Computed values

Formula & Space group & Functional & Remark & ΔE_mix vs. Fm-3m PtS and Fm-3m PtSe [meV/atom] \\
\hline
ordered PtSe0.25S0.75 & Pm-3m, No. 221 & DFT (r2SCAN) & doubtful: the cell and its end members may not have kept one structure & 25.86 \\